First-principles data

1. SrGeS₂ (Pmc2₁): r²SCAN shifted to the HSE06 gap calculated onset above band gap 0.05 eV, onset of direct absorption at 10 per μm 1.95 eV, direct absorption at 589 nm 15 per μm, efficiency of an ideal solar cell 0.5 μm thick by direct absorption 31.2 %
2. indium tin telluride In₂SnTe₄ (I-4): r²SCAN+rVV10 shifted to the HSE06 gap calculated onset above band gap 0.60 eV, onset of direct absorption at 10 per μm 1.56 eV, direct absorption at 589 nm 14 per μm, efficiency of an ideal solar cell 0.5 μm thick by direct absorption 14.0 %
3. LiCm₂RuO₆ (P2₁/c): r²SCAN shifted to the HSE06 gap calculated onset above band gap 0.12 eV, onset of direct absorption at 10 per μm 2.58 eV, direct absorption at 589 nm 0.00 per μm, efficiency of an ideal solar cell 0.5 μm thick by direct absorption 13.4 %
4. radium gadolinium silver sulfide RaGdAgS₃ (C2/m): r²SCAN+rVV10 shifted to the HSE06 gap calculated onset above band gap 0.55 eV, onset of direct absorption at 10 per μm 3.24 eV, direct absorption at 589 nm 0.012 per μm, efficiency of an ideal solar cell 0.5 μm thick by direct absorption 11.5 %
5. CaMnTi(PO₄)₃ (Cc): r²SCAN+U shifted to the HSE06 gap calculated onset above band gap 0.10 eV, onset of direct absorption at 10 per μm 3.28 eV, direct absorption at 589 nm 0.00 per μm, efficiency of an ideal solar cell 0.5 μm thick by direct absorption 7.3 %
6. TlBiOSe (P4/nmm): r²SCAN shifted to the HSE06 gap + SOC calculated onset above band gap 0.37 eV, onset of direct absorption at 10 per μm 1.88 eV, direct absorption at 589 nm 34 per μm, efficiency of an ideal solar cell 0.5 μm thick by direct absorption 14.5 %
7. AgAuSe (Cmcm): r²SCAN shifted to the HSE06 gap calculated onset above band gap 0.06 eV, onset of direct absorption at 10 per μm 2.61 eV, direct absorption at 589 nm 1.2 per μm, efficiency of an ideal solar cell 0.5 μm thick by direct absorption 22.7 %
8. intermetallic K₃Bi (P6₃cm): r²SCAN+rVV10 shifted to the HSE06 gap calculated onset above band gap 0.09 eV, onset of direct absorption at 10 per μm 1.77 eV, direct absorption at 589 nm 36 per μm, efficiency of an ideal solar cell 0.5 μm thick by direct absorption 15.2 %
9. gold indium plutonium oxide AuIn₂PuO₈ (C2/m): r²SCAN shifted to the HSE06 gap calculated onset above band gap 0.37 eV, onset of direct absorption at 10 per μm 2.94 eV, direct absorption at 589 nm 0.048 per μm, efficiency of an ideal solar cell 0.5 μm thick by direct absorption 13.7 %
10. Nb₃TeI₇ (P3m1): r²SCAN+rVV10 shifted to the HSE06 gap calculated onset above band gap 0.10 eV, onset of direct absorption at 10 per μm 1.74 eV, direct absorption at 589 nm 17 per μm, efficiency of an ideal solar cell 0.5 μm thick by direct absorption 30.5 %
11. Pu₂Br₂Cl₃ (C2/m): r²SCAN+rVV10 shifted to the HSE06 gap calculated onset above band gap 0.01 eV, onset of direct absorption at 10 per μm 0.72 eV, direct absorption at 589 nm 1.3 per μm, efficiency of an ideal solar cell 0.5 μm thick by direct absorption 19.4 %
12. Ag₄Ni₃Sb₂O₁₀ (C2/m): r²SCAN+U shifted to the HSE06 gap calculated onset above band gap 1.38 eV, onset of direct absorption at 10 per μm 4.36 eV, direct absorption at 589 nm 0.00 per μm, efficiency of an ideal solar cell 0.5 μm thick by direct absorption 2.0 %
13. CdAt2 (P-3m1): r²SCAN+rVV10 shifted to the HSE06 gap calculated onset above band gap 0.24 eV, onset of direct absorption at 10 per μm 3.01 eV, direct absorption at 589 nm 0.00 per μm, efficiency of an ideal solar cell 0.5 μm thick by direct absorption 13.0 %
14. zinc aluminum boride ZnAl₂B₂₈ (P1): r²SCAN shifted to the HSE06 gap calculated onset above band gap 0.40 eV, onset of direct absorption at 10 per μm 2.86 eV, direct absorption at 589 nm 5.0 per μm, efficiency of an ideal solar cell 0.5 μm thick by direct absorption 22.7 %
15. calcium magnesium arsenide CaMg₂As₂ (P-3m1): r²SCAN shifted to the HSE06 gap calculated onset above band gap 0.66 eV, onset of direct absorption at 10 per μm 2.99 eV, direct absorption at 589 nm 0.00 per μm, efficiency of an ideal solar cell 0.5 μm thick by direct absorption 8.4 %
16. Na3YSc2Te6 (C2/m): r²SCAN+rVV10 shifted to the HSE06 gap calculated onset above band gap 0.78 eV, onset of direct absorption at 10 per μm 2.46 eV, direct absorption at 589 nm 0.00 per μm, efficiency of an ideal solar cell 0.5 μm thick by direct absorption 9.6 %
17. rubidium mercury bromide Rb₃Hg₂Br₇ (Cmmm): r²SCAN+rVV10 shifted to the HSE06 gap calculated onset above band gap 1.08 eV, onset of direct absorption at 10 per μm 3.65 eV, direct absorption at 589 nm 4.9 per μm, efficiency of an ideal solar cell 0.5 μm thick by direct absorption 7.3 %
18. C₁₄H₆Br₂S₄ (P2₁/c): r²SCAN+rVV10 shifted to the HSE06 gap calculated onset above band gap 0.15 eV, onset of direct absorption at 10 per μm 2.53 eV, direct absorption at 589 nm 0.00 per μm, efficiency of an ideal solar cell 0.5 μm thick by direct absorption 9.7 %
19. indium gallium vanadium oxide In₂GaVO₆ (R3): r²SCAN+U shifted to the HSE06 gap calculated onset above band gap 0.65 eV, onset of direct absorption at 10 per μm 4.78 eV, direct absorption at 589 nm 0.00 per μm, efficiency of an ideal solar cell 0.5 μm thick by direct absorption 3.7 %
20. perovskite MnSnO₃ (Pnma): r²SCAN+U shifted to the HSE06 gap calculated onset above band gap 0.62 eV, onset of direct absorption at 10 per μm 4.56 eV, direct absorption at 589 nm 0.00 per μm, efficiency of an ideal solar cell 0.5 μm thick by direct absorption 3.5 %
21. CuCo₂FeCr₈S₁₆ (R3m): r²SCAN shifted to the HSE06 gap calculated onset above band gap 0.30 eV, onset of direct absorption at 10 per μm 1.43 eV, direct absorption at 589 nm 36 per μm, efficiency of an ideal solar cell 0.5 μm thick by direct absorption 24.3 %
22. PoCl₆F₂ (P-1): r²SCAN shifted to the HSE06 gap + SOC calculated onset above band gap 0.37 eV, onset of direct absorption at 10 per μm 2.55 eV, direct absorption at 589 nm 3.1 per μm, efficiency of an ideal solar cell 0.5 μm thick by direct absorption 24.2 %
23. YbMnO3 (P63cm): r²SCAN+U shifted to the HSE06 gap calculated onset above band gap 0.04 eV, onset of direct absorption at 10 per μm 3.17 eV, direct absorption at 589 nm 0.00 per μm, efficiency of an ideal solar cell 0.5 μm thick by direct absorption 9.5 %
24. Sr₃GeO (Imma): r²SCAN+rVV10 shifted to the HSE06 gap calculated onset above band gap 0.06 eV, onset of direct absorption at 10 per μm 1.30 eV, direct absorption at 589 nm 26 per μm, efficiency of an ideal solar cell 0.5 μm thick by direct absorption 17.9 %
25. Sr2MnHfS5 (Cmc21): r²SCAN shifted to the HSE06 gap calculated onset above band gap 0.44 eV, onset of direct absorption at 10 per μm 3.15 eV, direct absorption at 589 nm 0.42 per μm, efficiency of an ideal solar cell 0.5 μm thick by direct absorption 12.5 %
26. Ag₂HgI₃Br (Cm): r²SCAN+rVV10 shifted to the HSE06 gap calculated onset above band gap 0.04 eV, onset of direct absorption at 10 per μm 2.96 eV, direct absorption at 589 nm 0.61 per μm, efficiency of an ideal solar cell 0.5 μm thick by direct absorption 19.6 %
27. francium gold sulfide Fr₃AuS₂ (R-3c): r²SCAN+rVV10 shifted to the HSE06 gap calculated onset above band gap 0.69 eV, onset of direct absorption at 10 per μm 3.82 eV, direct absorption at 589 nm 0.00 per μm, efficiency of an ideal solar cell 0.5 μm thick by direct absorption 2.3 %
28. cesium arsenide Cs₃As (P6₃cm): r²SCAN+rVV10 shifted to the HSE06 gap calculated onset above band gap 0.57 eV, onset of direct absorption at 10 per μm 1.59 eV, direct absorption at 589 nm 19 per μm, efficiency of an ideal solar cell 0.5 μm thick by direct absorption 16.0 %
29. francium americium fluoride Fr₃AmF₈ (I4/mmm): r²SCAN shifted to the HSE06 gap calculated onset above band gap 0.63 eV, onset of direct absorption at 10 per μm 3.28 eV, direct absorption at 589 nm 0.00 per μm, efficiency of an ideal solar cell 0.5 μm thick by direct absorption 4.3 %
30. lithium magnesium uranium sulfide Li₂Mg₂US₆ (C2/m): r²SCAN shifted to the HSE06 gap calculated onset above band gap 0.42 eV, onset of direct absorption at 10 per μm 2.89 eV, direct absorption at 589 nm 0.00 per μm, efficiency of an ideal solar cell 0.5 μm thick by direct absorption 10.3 %
31. Li8Bi2PdO10 (C2/m): r²SCAN shifted to the HSE06 gap calculated onset above band gap 0.49 eV, onset of direct absorption at 10 per μm 3.67 eV, direct absorption at 589 nm 0.00 per μm, efficiency of an ideal solar cell 0.5 μm thick by direct absorption 4.4 %
32. In₂SBr (C2/m): r²SCAN+rVV10 shifted to the HSE06 gap calculated onset above band gap 0.15 eV, onset of direct absorption at 10 per μm 2.64 eV, direct absorption at 589 nm 4.4 per μm, efficiency of an ideal solar cell 0.5 μm thick by direct absorption 21.6 %